Simulation summary

NaLiTa2O6 (R3) was studied in MACE-MPA-0 (machine-learned potential), where its shear modulus (Hill average) equals 36.38 GPa, its Young's modulus (Hill average) equals 93.22 GPa, its elastic constant C11 equals 200.7 GPa, its elastic constant C12 equals 90.25 GPa, its elastic constant C13 equals 18.80 GPa and its elastic constant C33 equals 80.03 GPa. PbSnSSe (No. 160) was studied in WC, where its elastic constant C44 equals 51.84 GPa, its Poisson's ratio (Hill average) equals 0.264, its longitudinal speed of sound in a polycrystal equals 3.862 km/s, its transverse speed of sound in a polycrystal equals 2.187 km/s and its elastic Debye temperature equals 242.7 K. InGa₃PAs₃ (No. 6) was studied in PBE+D3, where its volume equals 24.1 Å³/atom. A neutral native Se interstitial (Seᵢ) in MoSeTe (No. 186) (relative to the pure elements, supercell of 24 atoms) was studied in PET-MAD-S 1.6 (machine-learned potential) (remark: doubtful: it includes the strain energy of another functional's geometry), where its formation energy equals 3.14 eV. Within optB86b-vdW, the (110) facet of Nb (No. 229) (film thickness 9.2 Å) is found to have a surface energy of 2.39 J/m2. Measurements on Nb (Im-3m) find a mean surface energy of 2.1 J/m² (high temperature, near melting point). The (010) facet of gallium aluminum antimonide (GaAl₂Sb₃) (No. 44) (film thickness 19.6 Å) was studied in HSE06 hybrid DFT, where its electron affinity equals 3.89 eV. The (100) surface of Cd2SSe (P4/nmm) (6.0 Å film) was studied in r2SCAN meta-GGA, where its density of states within about 0.2 eV of the Fermi level equals 0.178 states/eV per atom. AuIn4 (Ccce) was studied in DFT (PBEsol), where its density of states within about 0.2 eV of the Fermi level equals 0.373 states/eV per atom. The (110) surface of half-Heusler YNiBi (F-43m) (9.0 Å film) was studied in DFT (PBEsol), where its surface energy equals 1.28 J/m2. orthorhombic LaScO₃ was studied in DFT (PBEsol), where its formation energy equals -3.65 eV/atom. Within DFT (PBE), neutral Al on the Hf site (AlHf) in Hf₂AuAl₃ intermetallic (No. 166) (relative to the pure elements, supercell of 24 atoms) (remark: doubtful: it includes the strain energy of another functional's geometry) is found to have a formation energy of 1.39 eV. MgZnScAl₃O₈ (No. 160) was studied in SevenNet-l3i5 (machine-learned potential), where its formation energy equals -2.84 eV/atom. Within DFT (PBE), Cu substituting for Cd (CuCd) (site 1 of 2) in magnesium cadmium zinc oxide (MgCd₂Zn₂O₅) (No. 160) (on 1 of 6 sublattice sites) is found to have a lattice constant a of 3.361 Å, a lattice constant c of 42.13 Å, a mean distance from the doped site to its 4 nearest neighbours of 1.989 Å and a change in volume per atom of -2.485 %. Within LAK, the (010) facet of GaAl₂PAs₂ (No. 44) (film thickness 18.0 Å) is found to have an electron affinity of 3.97 eV. Within rev-vdW-DF2, a sheet of tungsten molybdenum telluride (WMoTe₄) (No. 31) (1L) is found to have a density of states within about 0.2 eV of the Fermi level of 0.165 states/eV per atom. Within r2SCAN meta-GGA, the (001) facet of hafnium palladium silicide (HfPdSi) (No. 62) (film thickness 3.8 Å) is found to have a surface energy of 2.35 J/m2. Within MACE-MPA-0 (machine-learned potential), Te substituting for As (TeAs) (next to 6 Ca and 3 Hg) in Ca₃Hg₃As₂P (No. 143) (on 1 of 6 sublattice sites) is found to have a substitution energy of -0.46 eV. A neutral N vacancy (next to 1 In and 5 Sc) in Sc3InN4 (Cmmm) (32-atom cell, from the pure elements) was studied in PET-OMat-S+D3(BJ) (machine-learned potential), where its formation energy equals 3.38 eV. A neutral native In interstitial (Inᵢ) in In₃NAs₂ (No. 156) (24 atoms per supercell) was studied in DFT (PBEsol), where its density of states within about 0.4 eV of the Fermi level equals 0.155 states/eV per atom. Within DFT-LDA, the (001) facet of baddeleyite-type NbNO (film thickness 7.6 Å) is found to have an ionization energy of 7.16 eV. N substituting for O (NO) (next to 1 Fe) in Sr₂FeO₃F (No. 129) (x_N = 16.7%) was studied in DFT (PBE), where its net spin moment of the cell equals 7.656 μB and its largest spin moment on one atom equals 3.525 μB. The (110) facet of titanium platinum silicide (TiPtSi) (No. 216) (film thickness 10.4 Å) was studied in HSEsol, where its ionization energy equals 4.52 eV. A neutral vacancy on the Zr sublattice (VZr) (site 1 of 2) in zirconium titanium carbide (Zr₃Ti₂C₅) (No. 12) (relative to the pure elements, supercell of 30 atoms) was studied in PET-MAD-S 1.6 (machine-learned potential), where its formation energy equals 9.08 eV. The (010) facet of Al₅P₂As₂Sb (No. 44) (film thickness 8.1 Å) was studied in PET-OMat-S (machine-learned potential), where its surface energy equals 0.68 J/m2. Within r2SCAN meta-GGA, aluminum gallium arsenide (AlGaAs₂) (No. 156) is found to have a calculated band gap of 1.21 eV. Within MACE-MPA-0 (machine-learned potential), the (11-20) facet of AgInGe₂O₆ (No. 148) (film thickness 10.4 Å) is found to have a surface energy of 0.41 J/m2. Within DFT (PBEsol), zirconium titanium nitride (ZrTi₄N₅) (No. 12) is found to have a shortest distance between two atoms of 2.058 Å. Within DFT (PBE), the (100) surface of stishovite (SiO2) (P42/mnm) (8.5 Å film) is found to have a surface energy of 0.98 J/m2. Experimentally, SiO2 (amorphous) has a mean surface energy of 0.259 J/m² (296 K, surface enthalpy, dried precipitated silica gel, heat of solution calorimetry). The (11-20) surface of In2AlSb3 (P3m1) (9.0 Å film) was studied in DFT-LDA, where its ionization energy equals 4.87 eV. The (010) facet of sodium scandium chloride (Na₃ScCl₆) (No. 14) (film thickness 7.2 Å) was studied in RPBE, where its electron affinity equals 3.08 eV. Neutral interstitial Li (Liᵢ) in strontium cadmium oxide (Sr₅CdO₆) (No. 47) (relative to the pure elements, supercell of 24 atoms) was studied in PET-OMat-S (machine-learned potential), where its formation energy equals 0.79 eV. Within DFT (PBEsol), Mg₆TeSeO₁₂ (No. 148) is found to have an elastic Debye temperature of 632.7 K.